With HSE06, we obtain for In₃AlAs₂Sb₂ (space group P1) a theoretical widest band gap in the vicinity of the Fermi level of 0.524 eV and a theoretical energy separation between the highest filled and lowest empty states of 0.524 eV.
With HSE06, we obtain for the (100) surface of BaAgSF (space group P4/nmm) (12.6 Å film) an electron affinity of 2.14 eV.
Calculations on the (112̄0) surface of V₂Ru (space group P3̄m1) (t_film = 8.4 Å) with r²SCAN yield a mean nearest-neighbor separation of 2.501 Å, a vertical distance between the film's topmost and bottommost nuclei of 6.266 Å and a closest atom–atom distance of 2.461 Å.
Calculations on CaMgLa₄Zn₆ (space group I4/mmm) with PBEsol yield a density of states within about 0.4 eV of the Fermi energy of 0.797 states/eV per atom, an ω_max(Γ) of the simulation cell of 200.9 1/cm and a mixing energy relative to CaLa₂Zn₃ and MgLa₂Zn₃ in the P4/mmm structure of -2.819 meV atom⁻¹.
Calculations on the (100) surface of Mg₂ScZn (space group I4/mmm) (t_film = 9.0 Å) with r²SCAN+D3(BJ) yield a density of states within about 0.2 eV of the Fermi energy of 0.595 states/eV per atom.
With LDA, we obtain for the (112̄0) surface of Au₂AgZn (space group R3̄m) (t_film = 8.6 Å) (remark: doubtful) a density of states within about 0.2 eV of the Fermi energy of 0.249 states/eV per atom.
With rVV10, we obtain for Pt4S5Te3 (space group Pm) a density of states within about 0.4 eV of the Fermi energy of 0.290 states/eV per atom.
With HSE06, we obtain for the (110) surface of Pb₃SnS₂Se₂ (space group P4/mmm) (t_film = 6.0 Å) an electron affinity of 2.69 eV.
With r²SCAN, we obtain for the (100) surface of In₄GaAs₂Sb₃ (space group Imm2) (t_film = 8.9 Å) a specific surface energy of 0.44 J/m^2.
Calculations on Sc₄PdNi₂Cu (space group R3̄m) with LDA yield a density of states within about 0.4 eV of the Fermi energy of 0.737 states/eV per atom.
Calculations on Nb₃W₄Mo₄ (space group C2/m) with PET-OMat-S (machine-learned potential) yield a cell volume per atom of 16.5 Å³ per atom.
Calculations on lutetium incorporated on the gold sublattice in A15 Ta₃Au (on 1 of 8 sublattice sites) with r²SCAN+SOC yield a substitution energy E_sub of 1.61 eV.